Computed values

- CaAg3Ga2 [P6/mmm]: r²SCAN dip position in the reflection spectrum 580 nm, R at the reflectance dip 63 %